Simulation summary

Q: What does GGA-PBEsol give for a neutral Zn antisite on the Sn site in ordered Cd0.5Zn1.5SnO4 in No. 166 (28-atom cell, from the pure elements)?
A: The E_form is 3.3 eV.

Task: estimate the GGA-PBEsol result for the (001) surface of Sc3 Se2 Si1 in No. 71 (11.5 Å film).
Answer: work function Φ 3.2 eV

Task: estimate the r2SCAN+D3(BJ)-ATM result for In on the Pd site (site 3 of 3) in As3 Ga1 La2 Pd4 in No. 21 (1 in 12).
Answer: density of electronic states g(E) within roughly 0.4 eV on either side of the Fermi level 0.402 states/eV per atom

Task: estimate the r2SCAN+SOC result for Sb substituting for Si in Sc4Ga3Si in Pmm2 (1 in 4).
Answer: density of electronic states g(E) within roughly 0.4 eV on either side of the Fermi level 0.657 states/eV per atom

Q: What does DFT-LDA give for Cd on the In site (next to 3 As and 1 Sb) in ordered In0.25Al0.75As0.125Sb0.875 in No. 156 (1 in 6) (remark: doubtful: it includes the strain energy of another functional's geometry)?
A: The ΔE_sub is 0.6 eV.

Q: What does HSE give for a sheet of Bi5SbSe3Te6?
A: The unit cell dimension a is 4.279 Å, the b-axis length is 11.35 Å and the vertical height h between the lowest and highest atoms is 7.416 Å.

Task: estimate the SevenNet-0 (machine-learned potential) result for a neutral Se vacancy (site 1 of 2) in S1 Se1 Te1 Zn3 in No. 6 (24-atom cell, from the pure elements).
Answer: E_form 3.1 eV

Task: estimate the SG4 result for Cd substituting for Nb in rock-salt NbC in Fm-3m (1 in 16).
Answer: ΔE_sub 6.1 eV